compound; system; theory; remark; core-level Co 2p3/2 binding energy (from the Fermi level, calibrated to one measured line) [eV]
clean CoSi2(111) with the surface stacking sequence Si/Co/Si; "surface Co atom (bonded to 7 Si, and to Si of the adsorbate; 0.5 Å below the adsorbate-free surface's top heavy atom) beside reacted SiH2Cl2 (split into ClH2Si (on Co and Si) and Cl (on Co and Si)), surface coverage 0.91 nm⁻²"; RPBE ΔSCF on r2SCAN+rVV10 geometries; "its lab check passed, but had no case like this; its calibration, in a metal, may not carry over; other products may be lower"; 778.91
clean Co(0001) surface; "surface Co atom (bonded to 9 Co, and to Ga of the adsorbate; level with the adsorbate-free surface's top heavy atom; one of 3 alike) beside reacted GaMe3 (split into CH3Ga (on Co) and 2 × CH3 (on Co)), surface coverage 1.19 nm⁻²"; PBEsol ΔSCF on r2SCAN+rVV10 geometries; "its lab check passed, but had no case like this; its calibration, in a metal, may not carry over; other products may be lower; about the mean of a spin-split line"; 778.20